Computed values

Formula	Case	Method	Remark	Result
aqueous-phase [La(C2H6O7P2)(H2O)6]+	square antiprismatic, singlet, ligand bound by 2 phosphoryl O, protonated at alcohol O and phosphoryl O ×2; ligand, in any protonation state: 1-hydroxyethane-1,1-diphosphonate	B3LYP-D4/C-PCM with no outer waters	-	distance from the most positive H to its bonded O atom 0.973 Å; vibrational ZPE 655.7 kJ/mol; La coordination number 8
aqueous-phase [GaCl2(H2O)4]+	singlet state, octahedral geometry	B3LYP-D4/C-PCM with no outer waters	-	distance from the most positive H to its bonded O atom 0.974 Å; vibrational ZPE 264.3 kJ/mol; Ga coordination number 6
aqueous [Si(C2O4)(OH)4]²⁻	octahedral, singlet, ligand bound by 2 carboxyl O; ligand, in any protonation state: oxalate	B3LYP-D4/C-PCM with no outer waters	-	distance from the most positive H to its bonded O atom 0.966 Å; vibrational ZPE 218.4 kJ/mol; Si coordination number 6
[Ta(C2H6O7P2)(OH)3(H2O)]⁰(aq)	octahedral, singlet, ligand bound by 2 phosphoryl O, protonated at alcohol O and phosphoryl O ×2; ligand, in any protonation state: 1-hydroxyethane-1,1-diphosphonate	B3LYP-D4/C-PCM with no outer waters	-	distance from the most positive H to its bonded O atom 0.974 Å; vibrational ZPE 449.2 kJ/mol; Ta coordination number 6
[TiOCl2(H2O)3]⁰(aq)	singlet state, distorted octahedral geometry	B3LYP-D4/C-PCM with no outer waters	a structure keeps a stray imaginary mode	distance from the most positive H to its bonded O atom 0.971 Å; vibrational ZPE 208.1 kJ/mol; Ti coordination number 6
[Zn(HPO4)(H2O)5]⁰(aq)	octahedral, singlet, ligand bound by 1 phosphoryl O, protonated at phosphoryl O; ligand, in any protonation state: phosphate	B3LYP-D4/C-PCM with no outer waters	-	distance from the most positive H to its bonded O atom 0.971 Å; vibrational ZPE 392.9 kJ/mol; Zn coordination number 6
[Cu(C5H8NO2)(H2O)]⁰(aq)	distorted T-shaped, singlet, ligand bound by 1 amine N and 1 carboxyl O; ligand, in any protonation state: L-prolinate	B3LYP-D4/C-PCM with no outer waters	-	distance from the most positive H to its bonded O atom 0.972 Å; vibrational ZPE 416.0 kJ/mol; Cu coordination number 3
[Ga(C3H3O4)(H2O)5]²⁺ in aqueous solution	octahedral, singlet, ligand bound by 1 carboxyl O, protonated at carboxyl O; ligand, in any protonation state: malonate	B3LYP-D4/C-PCM with no outer waters	-	distance from the most positive H to its bonded O atom 0.974 Å; vibrational ZPE 509.4 kJ/mol; Ga coordination number 6
aqueous [SnCl(OH)2]⁻	trigonal pyramidal, singlet	B3LYP-D4/C-PCM with no outer waters	-	distance from the most positive H to its bonded O atom 0.970 Å; vibrational ZPE 64.9 kJ/mol; Sn coordination number 3
[Sn(NH3)3(H2O)2]²⁺ in aqueous solution	roughly square pyramidal, singlet	B3LYP-D4/C-PCM with no outer waters	-	distance from the most positive H to its bonded O atom 0.970 Å; vibrational ZPE 421.8 kJ/mol; Sn coordination number 5
[GeF3(OH)(H2O)2]⁰(aq)	singlet state, octahedral geometry	B3LYP-D4/C-PCM with no outer waters	-	distance from the most positive H to its bonded O atom 0.975 Å; vibrational ZPE 185.3 kJ/mol; Ge coordination number 6
aqueous [Cr(H2PO4)(H2O)5]²⁺	octahedral, quartet, ligand bound by 1 phosphoryl O, protonated at phosphoryl O ×2; ligand, in any protonation state: phosphate	B3LYP-D4/C-PCM with no outer waters	-	distance from the most positive H to its bonded O atom 0.974 Å; vibrational ZPE 439.2 kJ/mol; Cr coordination number 6
[Ce(SO4)(OH)(H2O)6]⁰(aq)	dodecahedral, doublet, ligand bound by 1 sulfuryl O; ligand, in any protonation state: sulfate	B3LYP-D4/C-PCM with no outer waters	-	distance from the most positive H to its bonded O atom 0.970 Å; vibrational ZPE 449.6 kJ/mol; Ce coordination number 8
[Ni(H3SiO4)(OH)(H2O)4]⁰(aq)	octahedral, triplet, ligand bound by 1 O, protonated at O ×3; ligand, in any protonation state: silicate	B3LYP-D4/C-PCM with no outer waters	-	distance from the most positive H to its bonded O atom 0.971 Å; vibrational ZPE 415.8 kJ/mol; Ni coordination number 6
[Hf(NH3)(OH)2(H2O)5]²⁺ in aqueous solution	spin singlet, dodecahedral coordination	B3LYP-D4/C-PCM with no outer waters	-	distance from the most positive H to its bonded O atom 0.971 Å; vibrational ZPE 495.6 kJ/mol; Hf coordination number 8
[Cu(CN)(H2O)3]⁰(aq)	roughly tetrahedral, singlet, ligand bound by 1 C; ligand, in any protonation state: cyanide	B3LYP-D4/C-PCM with no outer waters	-	distance from the most positive H to its bonded O atom 0.970 Å; vibrational ZPE 205.2 kJ/mol; Cu coordination number 4
aqueous-phase [Mn(OH)(H2O)5]+	octahedral, S = 5/2	B3LYP-D4/C-PCM with no outer waters	-	distance from the most positive H to its bonded O atom 0.971 Å; vibrational ZPE 341.2 kJ/mol; Mn coordination number 6
aqueous [Fe(C10H12N2O8)(H2O)]⁻ ion	pentagonal bipyramidal, sextet, ligand bound by 2 amine N and 4 carboxyl O; ligand, in any protonation state: ethylenediaminetetraacetate	B3LYP-D4/C-PCM with no outer waters	a ligand is largely a radical, so the oxidation state is only formal	distance from the most positive H to its bonded O atom 0.970 Å; vibrational ZPE 691.0 kJ/mol; Fe coordination number 7
C4H6O5 (solvent: water)	singlet, protonated at alcohol O and carboxyl O ×2; ligand, in any protonation state: L-malate	B3LYP-D4/C-PCM with no outer waters	-	distance from the most positive H to its bonded O atom 0.977 Å; vibrational ZPE 286.2 kJ/mol
aqueous-phase [Mn(HO2)(H2O)5]+	octahedral, sextet, ligand bound by 1 O, protonated at O; ligand, in any protonation state: peroxide	B3LYP-D4/C-PCM with no outer waters	-	distance from the most positive H to its bonded O atom 0.971 Å; vibrational ZPE 356.3 kJ/mol; Mn coordination number 6
[SnF5(OH)]²⁻ in aqueous solution	singlet state, octahedral geometry	B3LYP-D4/C-PCM with no outer waters	-	distance from the most positive H to its bonded O atom 0.970 Å; vibrational ZPE 55.9 kJ/mol; Sn coordination number 6
aqueous [MoCl3(OH)(H2O)2]⁻ ion	octahedral, S = 3/2	B3LYP-D4/C-PCM with no outer waters	-	distance from the most positive H to its bonded O atom 0.972 Å; vibrational ZPE 169.5 kJ/mol; Mo coordination number 6
aqueous-phase [NiF(H2O)5]+	octahedral coordination, spin triplet	B3LYP-D4/C-PCM with no outer waters	-	distance from the most positive H to its bonded O atom 0.971 Å; vibrational ZPE 327.8 kJ/mol; Ni coordination number 6
aqueous-phase [Sn(C3H4N2)(OH)(H2O)2]+	distorted seesaw, singlet, ligand bound by 1 ring N, protonated at ring N; ligand, in any protonation state: pyrazole	B3LYP-D4/C-PCM with no outer waters	-	distance from the most positive H to its bonded O atom 0.972 Å; vibrational ZPE 348.8 kJ/mol; Sn coordination number 4